r2SCAN gives InScGa₂O₆ (space group R3) a K_0 of 206 GPa.
PET-OMat-S+D3(BJ) (machine-learned potential) gives InGaSe₂ (space group P3̄m1) a K_0 of 30 GPa.
SevenNet-l3i5 (machine-learned potential) gives Li4Ge4TaNb3O20 (space group Pm) a K_0 of 93 GPa.
PET-OMat-S (machine-learned potential) predicts that ZnCd₅W₂N₈ (space group P1) has a K_0 of 114 GPa.